First-principles data

When a neutral Rh vacancy (V(Rh)) in InRh2P in Pmmn (pure-element reservoirs, 32-atom supercell) is calculated with HSE06 (remark: doubtful: it includes the strain energy of another functional's geometry), the ΔEf is 2.2 eV.

We ran r2SCAN+D3(BJ) on a neutral Ar interstitial (Ar(i)) in AlAsSe3 in C2/m (pure-element reservoirs, 30-atom supercell) and found that its ΔEf is 0.8 eV.

When a neutral U vacancy in CsUAgSe3 in Cmcm (36-atom cell, from the pure elements) is calculated with SevenNet-l3i5 (machine-learned potential), the ΔEf is 2.8 eV.

When a neutral Nb-on-Al antisite (next to 6 Al and 6 Ti) in TiNbAlN in P-6m2 (32-atom cell, from the pure elements) is calculated with LDA (remark: doubtful: it includes the strain energy of another functional's geometry), the ΔEf is 1.1 eV.

When a neutral Si vacancy (V(Si)) (8-fold site) in Nb5Si4 in P63/mcm (36-atom simulation cell, Nb-rich chemical potentials) is calculated with r²SCAN, the ΔEf is -1.5 eV.

We ran LDA on a neutral Ge vacancy (V(Ge)) (site 5 of 5) in Sn2Ge5Si in Pm (pure-element reservoirs, 32-atom supercell) (remark: doubtful: it includes the strain energy of another functional's geometry) and found that its ΔEf is 2.1 eV.

We ran HSE06 on a neutral Pt vacancy (site 5 of 5) in MgHfPt14 in P4/mmm (32-atom cell, from the pure elements) (remark: doubtful: it includes the strain energy of another functional's geometry) and found that its ΔEf is 1.6 eV.

When a neutral Pd interstitial in YPd2Si in P63/mmc (32-atom cell, from the pure elements) is calculated with HSE06 (remark: doubtful: it includes the strain energy of another functional's geometry), the ΔEf is -0.5 eV.

When a neutral Se vacancy (site 3 of 9) in Sn2Pt3SSe9 in P3m1 (45-atom cell, from the pure elements) is calculated with HSE06+D3(BJ) (remark: doubtful: it includes the strain energy of another functional's geometry), the ΔEf is 2.7 eV.

We ran PET-OMat-S (machine-learned potential) on a neutral Ga vacancy (V(Ga)) (site 4 of 4) in AlGa4BP6 in P3m1 (pure-element reservoirs, 48-atom supercell) and found that its ΔEf is 3.8 eV.

We ran BEEF-vdW on a neutral Sc vacancy (V(Sc)) (site 2 of 2) in ZrSc3N4 in Cmmm (pure-element reservoirs, 32-atom supercell) (remark: doubtful: it includes the strain energy of another functional's geometry) and found that its ΔEf is 5.0 eV.

When a neutral Bi vacancy (V(Bi)) in BiCa in P4/mmm (32-atom simulation cell, Bi-rich chemical potentials) is calculated with r2SCAN+D3(BJ)-ATM+SOC (remark: doubtful: it includes the strain energy of another functional's geometry), the ΔEf is 1.0 eV.

When a neutral La vacancy in LaSnSe in P4/nmm (24-atom cell, from the pure elements) is calculated with r²SCAN, the ΔEf is 5.5 eV.

When neutral antisite vanadium on the Nb sublattice (site 4 of 4) in Co2VNbGe2 in Pm (pure-element reservoirs, 48-atom supercell) is calculated with HSE06, the ΔEf is 0.5 eV.

We ran r²SCAN on a neutral P vacancy (V(P)) (site 4 of 5) in GaIn5P5Sb in Pmm2 (pure-element reservoirs, 24-atom supercell) and found that its ΔEf is 2.9 eV.

When a neutral Zr vacancy (V(Zr)) (14-fold site) in IrZr3N in Cmcm (pure-element reservoirs, 30-atom supercell) is calculated with PET-OMAD-S (machine-learned potential), the ΔEf is 3.7 eV.

We ran r2SCAN+rVV10 on neutral antisite Ga on the Ag sublattice (Ga(Ag)) in SnGa6Ag in P4/mmm (pure-element reservoirs, 32-atom supercell) (remark: doubtful) and found that its ΔEf is -0.1 eV.

When a neutral Y vacancy (V(Y)) (next to 3 S and 3 Se) in Y8CSe3S4 in R-3m (pure-element reservoirs, 32-atom supercell) is calculated with MS0 (remark: doubtful: it includes the strain energy of another functional's geometry), the ΔEf is 0.8 eV.

We ran TM on a neutral C interstitial (C(i)) in PtIr3 in I4/mmm (32-atom simulation cell, Pt-rich chemical potentials) and found that its ΔEf is 2.2 eV.

We ran r²SCAN on a neutral Fe vacancy (V(Fe)) (site 1 of 3) in Fe7B3 in P63mc (40-atom simulation cell, Fe-rich chemical potentials) and found that its ΔEf is 2.9 eV.

When a neutral Ge vacancy in tetragonal GeP in I4mm (32-atom cell, Ge-rich) is calculated with GGA-PBEsol (remark: doubtful), the ΔEf is 1.6 eV.

When a neutral Ge vacancy (site 2 of 2) in PdCo7Si2Ge2 in Pm (24-atom cell, from the pure elements) is calculated with HSE06 (remark: doubtful: it includes the strain energy of another functional's geometry), the ΔEf is 0.0 eV.

When a neutral C interstitial in NiAg2Cu5 in Pmmm (32-atom cell, from the pure elements) is calculated with SevenNet-l3i5 (machine-learned potential), the ΔEf is 1.1 eV.

We ran BEEF-vdW on a neutral native Te interstitial (Te(i)) in Zn5HgSe3Te3 in P3m1 (pure-element reservoirs, 36-atom supercell) (remark: doubtful: it includes the strain energy of another functional's geometry) and found that its ΔEf is 2.6 eV.

When a neutral N vacancy (V(N)) in Mo3NbC2N2 in P-6m2 (pure-element reservoirs, 32-atom supercell) is calculated with PET-OMAD-S (machine-learned potential), the ΔEf is 2.7 eV.

When a neutral S-on-Se antisite (site 2 of 5) in TiPt3S3Se5 in Cm (24-atom cell, from the pure elements) is calculated with PET-MAD-S 1.6+D3(BJ) (machine-learned potential), the ΔEf is -0.2 eV.

When a neutral Ca-on-Au antisite in CaAuF4 in I4/mcm (24-atom cell, from the pure elements) is calculated with r²SCAN, the ΔEf is -9.5 eV.

When neutral antisite Ta on the Nb sublattice (Ta(Nb)) in Nb4TaSi3 in C2/c (pure-element reservoirs, 32-atom supercell) is calculated with HSE06 (remark: doubtful: it includes the strain energy of another functional's geometry), the ΔEf is 0.1 eV.

We ran r2SCAN+D4 on a neutral native Cl interstitial (Cl(i)) in ZnLiCl3 in C2/m (pure-element reservoirs, 30-atom supercell) (remark: doubtful: it includes the strain energy of another functional's geometry) and found that its ΔEf is 1.1 eV.

When a neutral Ge vacancy (V(Ge)) in Lu5Ge3O in P63/mcm (pure-element reservoirs, 36-atom supercell) is calculated with MACE-MPA-0 (machine-learned potential), the ΔEf is 3.0 eV.

We ran SevenNet-l3i5 (machine-learned potential) on a neutral B vacancy in IrB in P63/mmc (32-atom cell, Ir-rich) (remark: doubtful: it relaxed to a cell whose proportions differ from the given one's by over 8%) and found that its ΔEf is -0.9 eV.

We ran PET-OMAD-S+D3(BJ) (machine-learned potential) on a neutral N vacancy (V(N)) (next to 2 Sc and 4 Y) in InSc3Y2N6 in P2/m (pure-element reservoirs, 24-atom supercell) and found that its ΔEf is 4.4 eV.